At the DFT-HSE06 level, Mg₂Zn₆Se₃STe₄ (space group Fmm2) shows an energy of mixing from MgZn3Se2Te2 and MgZn3S2Te2 in the Pmm2 structure of 4.775 meV/atom.
At the DFT-r2SCAN level, Mg2Zn6SeS3Te4 (space group Fmm2) shows an energy of mixing from MgZn3Se2Te2 and MgZn3S2Te2 in the Pmm2 structure of 4.855 meV/atom.